DFT results

formula  symmetry  case  theory  remark  result  measured
trigonal VCrSe2  P-3m1  (10-10) face, d_slab = 6.3 Å  PBEsol  not the ground state  density of states within about 0.2 eV of the Fermi energy 0.851 states/eV per atom; spin polarization near EF 15.94 %; largest atomic spin magnetic moment 3.173 μB  -
tin  -  (110)-cut slab, thickness: approx. 12 Å  LDA  -  calculated band gap 0.00 eV  -
monoclinic silver carbonate  -  (001) face, d_slab = 5.0 Å  HSE06@PBE  -  electron affinity (EA) 4.03 eV  -
Y2Ge2O7  C2/m  -  PBEsol  -  formation enthalpy -2.69 eV/atom  -
rhombohedral ordered Ge1.5Si1.5N4  R3  substitutional indium on the silicon site (In_Si), substituted fraction x = 1/6  PET-OMat-S+D3(BJ) (machine-learned potential)  -  substitution energy 3.89 eV  -
tetragonal ThPt2Si2  P4/nmm  (100) face, d_slab = 4.3 Å  r2SCAN  -  average nearest-neighbor distance 2.530 Å; geometric slab thickness excluding atomic radii 2.555 Å; shortest interatomic distance 2.391 Å  -
rhombohedral ordered Sn0.2Ge0.2Si0.6  R3m  neutral germanium-site vacancy (V_Ge) (site 1 of 2), 30 atoms per supercell, pure elements as reference  PBEsol  -  E_f 3.35 eV  -
Ti2HfCN2  Imm2  -  PET-MAD-S 1.6 (machine-learned potential)  -  lowest optical phonon frequency at Γ (imaginary shown as negative) 165.5 cm⁻¹  -
rock-salt niobium carbide  -  (001) face, d_slab = 13.4 Å  PBE  -  workfunction 3.63 eV  NbC (Fm-3m): work function = 3.8 eV
germanium monosulfide  -  substitutional phosphorus on the sulfur site (P_S) in a sheet, substituted fraction x = 1/16  PBEsol  -  workfunction 4.67 eV  -
Fe3CoNi4B4  Amm2  -  LAK  doubtful: it includes the strain energy of another functional's geometry  alloy formation enthalpy from the Fmmm parent compounds FeNiB and CoNiB -15.98 meV per atom  -
Al2PAs  R3m  (11-20) surface, 7.9 Å film  PBE  -  VBM depth below vacuum 5.67 eV  -
tetragonal BiCuSeO  P4/nmm  -  MACE-MPA-0+D3(BJ) (machine-learned potential)  -  formation enthalpy -0.79 eV/atom  -
cubic Co3NiAl4  Im-3m  -  PBE  -  density of states within about 0.4 eV of the Fermi energy 0.514 states/eV per atom; spin polarization near EF 16.44 %; largest atomic spin magnetic moment 0.272 μB  -
GaSc3O6  R3  -  SevenNet-0 (machine-learned potential)  -  volume per atom 11.5 Å3/atom  -
monoclinic Ti2Ta2NbVSi12  C2  -  rSCAN  -  density of states within about 0.4 eV of the Fermi energy 0.276 states/eV per atom  -
MnBi  P63/mmc  -  LDA  doubtful  density of states within about 0.2 eV of the Fermi energy 0.635 states/eV per atom; avg. Fermi velocity vF 4.377 10⁵ m/s; spin polarization near EF -8.52 %  -
orthorhombic Ag2Ti2SiGe  Pmn21  (100) face, d_slab = 3.8 Å  PBEsol  -  density of states within about 0.2 eV of the Fermi energy 0.805 states/eV per atom  -
anatase-type tin dioxide  -  (110) face, d_slab = 5.7 Å  HSE06@PBE  -  VBM depth below vacuum 8.58 eV  SnO2 (P42/mnm): ionisation energy = 8.6 eV
Si4H  -  sheet, with F for the outermost H  HSE06@PBE  -  calculated band gap 1.50 eV  -
KInS2  R-3m  (11-20) surface, 3.9 Å film  PBE0@PBE  -  calculated lowest direct bandgap 4.484 eV  -
monoclinic TaSbO5  Pm  neutral oxygen-site vacancy (V_O) (next to 2 Sb and 1 Ta), 28 atoms per supercell, pure elements as reference  PBEsol  doubtful  E_f 3.30 eV  -
hexagonal niobium phosphide  P-6m2  neutral interstitial niobium (Nb_i), 36-atom host supercell  PBEsol  -  maximum host-atom displacement 1.650 Å  -
cubic Cs2CdHgF6  Fm-3m  -  PBE  doubtful  mh* (harmonic average over directions) 0.928 m₀  -